Calculated properties

bare W(110), reaction AlMe2(OiPr) → AlC4H10O* + CH3* (AlMe2(OiPr) = isopropoxodimethylaluminium) at a full inhibitor layer of butanethiol (bound by BuSH → C4H9S* + ½ H2; 6.1 per nm²), less one molecule per cell,, 1.48 nm² cell by r2SCAN+rVV10 (remark: not checked against measurements; the inhibitors move aside, over an unknown barrier; the reference layer relaxed to a lower form; the top may be a constrained point on the way into the layer) => energy of the transition state with respect to the separated reactants 0.51 eV, TS energy on the inhibited surface relative to that on the uninhibited surface, each at its best site 3.49 eV
clean TiN(100), reaction [C6H5O]* + Ru(tmm)(CO)3 → [C6H5O]Ru(tmm)(CO)2* + CO (Ru(tmm)(CO)3 = tricarbonyl(trimethylenemethane)ruthenium) at a full inhibitor layer of phenol (bound by phenol → C6H5O* + ½ H2; 5.6 per nm²), less one molecule per cell,, slab cell with a surface area of 1.78 nm² by rev-vdW-DF2//r2SCAN+rVV10 (remark: not checked against measurements; from a constrained structure, not a true saddle) => energy of the transition state with respect to the separated reactants 6.88 eV, ΔE‡ (from the adsorbed state) 7.60 eV
methylated amorphous SiO2 with 2.8 × 10¹⁴ Si-CH3/cm² and 1.4 × 10¹⁴ OH/cm² (SiOCH model), reaction O-[C3H9Si]* + Ir(MeCp)(chd) → O-Ir(chd)* + [C3H9Si]MeCp (Ir(MeCp)(chd) = (1,3-cyclohexadiene)(methylcyclopentadienyl)iridium) at a full inhibitor layer of (dimethylamino)trimethylsilane (bound by SiMe3(NMe2) + H* → SiC3H9* + C2H7N; 0.7 per nm²), slab cell with a surface area of 1.45 nm² by r2SCAN+rVV10 (remark: not checked against measurements; a higher saddle may lie on the way; one patch of a glass that a learned potential made; the slab may have a lower form) => energy of the transition state with respect to the separated reactants 2.75 eV, ΔE‡ (from the adsorbed state) 3.42 eV
Ru (0001), bare, reaction HfCp(NMe2)3 → Hf(C5H5)(NMe2)2* + NMe2* (HfCp(NMe2)3 = (cyclopentadienyl)tris(dimethylamido)hafnium) at a full inhibitor layer of butyl(dimethylamino)dimethylsilane (bound by SiMe2(nBu)(NMe2) → SiC8H20N* + ½ H2; 1.9 per nm²), slab cell with a surface area of 1.57 nm² by optB88-vdW//r2SCAN+rVV10 (remark: not checked against measurements; the inhibitors move aside, over an unknown barrier) => energy of the transition state with respect to the separated reactants 1.64 eV, ΔE‡ (from the adsorbed state) 2.67 eV, TS energy on the inhibited surface relative to that on the uninhibited surface, each at its best site 3.35 eV
hydroxylated monoclinic HfO2(-111), with 2.3 terminal OH and 2.3 bridging OH per nm², reaction Hf(NMe2)4 → Hf(NMe2)3* + NMe2* (Hf(NMe2)4 = tetrakis(dimethylamido)hafnium) at a full inhibitor layer of (dimethylamino)trimethylsilane (bound by SiMe3(NMe2) + H* → SiC3H9* + C2H7N; 3.1 per nm²), 1.31 nm² cell by HSE06-D3(BJ)//r2SCAN+rVV10 (remark: not checked against measurements; from a constrained structure, not a true saddle) => energy of the transition state with respect to the separated reactants 3.94 eV, ΔE‡ (from the adsorbed state) 4.69 eV, TS energy on the inhibited surface relative to that on the uninhibited surface, each at its best site 6.30 eV
Cu (111), bare, reaction [C4H9S]* + Ru(dmpd)2 → dmpd* + [C4H9S]Ru(dmpd) (Ru(dmpd)2 = bis(2,4-dimethylpentadienyl)ruthenium) at a full inhibitor layer of butanethiol (bound by BuSH → C4H9S* + ½ H2; 6.1 per nm²), less one molecule per cell,, slab cell with a surface area of 1.48 nm² by rev-vdW-DF2//r2SCAN+rVV10 (remark: not checked against measurements; an inhibitor lifts off the surface, over an unknown barrier; from a constrained structure, not a true saddle) => energy of the transition state with respect to the separated reactants 4.39 eV, ΔE‡ (from the adsorbed state) 4.92 eV
amorphous Si3N4 with 4.3 NH2 and 4.3 NH per nm², carrying the product of N-H* + MoCp2H2 → N-MoH2(C5H5)* + CpH, reaction MoH2(C5H5)* + H2 → MoH3(C5H5)* + H* (with that H on an atom that held the fragment), slab cell with a surface area of 1.16 nm² by ωB97M-V//r2SCAN+rVV10 (remark: not checked against measurements; its edge-sharing tetrahedra may be unusually reactive; one patch of a glass that a learned potential made; the slab has a lower form) => energy of the transition state with respect to the separated reactants 0.64 eV, reaction energy from the separated reactants to the adsorbed products -0.16 eV
native-oxide model for ruthenium consisting of a disordered RuO2 layer on Ru(0001) with 3.8 OH per square nanometre, reaction Mo(NtBu)2(NMe2)2 → Mo(NtBu)2(NMe2)* + NMe2* (Mo(NtBu)2(NMe2)2 = bis(tert-butylimido)bis(dimethylamido)molybdenum), slab cell with a surface area of 1.57 nm² by RPBE//r2SCAN+rVV10 (remark: r2SCAN+rVV10 missed its lab check on barriers; its electronic state is in doubt; one patch of a glass that a learned potential made) => energy of the transition state with respect to the separated reactants 2.66 eV
amorphous MoO3 with 4.1 OH per nm² (a model of molybdenum's native oxide), reaction O-H* + Ru(tmm)(CO)3 → O-Ru(CO)3(tmm·H)* (Ru(tmm)(CO)3 = tricarbonyl(trimethylenemethane)ruthenium) at a full inhibitor layer of pyridine (bound by pyridine → C5H4N* + H*; 2.0 per nm²), less one molecule per cell,, 1.46 nm² cell by rev-vdW-DF2//r2SCAN+rVV10 (remark: not checked against measurements; a structure isn't fully relaxed; from a constrained structure, not a true saddle; one patch of a glass that a learned potential made) => energy of the transition state with respect to the separated reactants 0.11 eV, ΔE‡ (from the adsorbed state) 0.77 eV, TS energy on the inhibited surface relative to that on the uninhibited surface, each at its best site -0.07 eV
Mo (110), bare, reaction [C8H17O3P]H* + MoCl5 → [C8H17O3P]MoCl4* + HCl at a full inhibitor layer of octylphosphonic acid (bound by OctPO3H2 → PC8H18O3* + ½ H2; 5.9 per nm²), slab cell with a surface area of 1.54 nm² by rev-vdW-DF2//r2SCAN+rVV10 (remark: not checked against measurements; from a constrained structure, not a true saddle) => energy of the transition state with respect to the separated reactants 7.06 eV
model of the native oxide film on cobalt, wurtzite CoO(0001) with bridging OH at a surface density of 5.7 nm⁻², reaction Ru(tmm)(CO)3 → C7H5O3Ru* + H* (by C-H scission, and then H2O leaves to the gas; Ru(tmm)(CO)3 = tricarbonyl(trimethylenemethane)ruthenium) at a full inhibitor layer of 3-hexyne (bound by hexyne + H* → C6H11*; 2.8 per nm²), slab cell with a surface area of 1.40 nm² by rev-vdW-DF2//r2SCAN+rVV10 (remark: not checked against measurements; an unconfirmed saddle; this method nearly closes the oxide's gap) => energy of the transition state with respect to the separated reactants 2.30 eV, ΔE‡ (from the adsorbed state) 2.61 eV, TS energy on the inhibited surface relative to that on the uninhibited surface, each at its best site 1.97 eV
hydroxylated monoclinic ZrO2(-111) facet bearing 4.5 bridging OH groups per square nanometer, reaction [C2H5O]* + MoCl5 → Cl* + [C2H5O]MoCl4 at a full inhibitor layer of ethanol (bound by EtOH + OH* → C2H5O* + H2O; 4.5 per nm²), slab cell with a surface area of 1.33 nm² by optB88-vdW//r2SCAN+rVV10 (remark: not checked against measurements; from a constrained structure, not a true saddle; the top may be a constrained point on the way into the layer) => energy of the transition state with respect to the separated reactants -0.60 eV
amorphous Ta2O5 with 4.7 OH per 100 Å² of surface, reaction O-[C5H13O2Si]* + MoCl5 → O-MoCl4* + [C5H13O2Si]Cl at a full inhibitor layer of trimethoxy(propyl)silane (bound by Si(nPr)(OMe)3 + H* → SiC5H13O2* + CH4O; 1.6 per nm²), less one molecule per cell,, slab cell with a surface area of 1.27 nm² by r2SCAN+rVV10 (remark: not checked against measurements; a higher saddle may lie on the way; from a constrained structure, not a true saddle; one patch of a glass that a learned potential made; the slab has a lower form) => energy of the transition state with respect to the separated reactants 1.52 eV, ΔE‡ (from the adsorbed state) 2.93 eV
amorphous Al2O3 with 7.2 OH per 100 Å² of surface, reaction [C6H5FN]* + MoCl5 → Cl* + [C6H5FN]MoCl4 at a full inhibitor layer of FC6H4NH2 (bound by FC6H4NH2 + OH* → C6H5NF* + H2O; 3.6 per nm²), slab cell with a surface area of 1.11 nm² by HSE06-D3(BJ)//r2SCAN+rVV10 (remark: not checked against measurements; from a constrained structure, not a true saddle; one patch of a glass that a learned potential made; the constraint may raise the top; the slab has a lower form) => energy of the transition state with respect to the separated reactants 0.47 eV
bare C54 TiSi2(001) surface, reaction Mo(PhEt)2 → C16H19Mo* + H* (by C-H scission; Mo(PhEt)2 = bis(ethylbenzene)molybdenum), slab cell with a surface area of 1.57 nm² by optB88-vdW//r2SCAN+rVV10 (remark: r2SCAN+rVV10 missed its lab check on barriers; a higher saddle may lie on the way; a structure isn't fully relaxed; crowded by its periodic images; the slab has a lower form) => energy of the transition state with respect to the separated reactants -2.36 eV
bare tetragonal W2N(001), of the β-Mo2N type, reaction Ru(tmm)(CO)3 → Ru(tmm)(CO)2* + CO* (Ru(tmm)(CO)3 = tricarbonyl(trimethylenemethane)ruthenium), 1.46 nm² cell by r2SCAN+rVV10 (remark: this method missed its lab check on barriers; an unconfirmed saddle; the saddle may be that of another motion; the slab has a lower form) => energy of the transition state with respect to the separated reactants -4.52 eV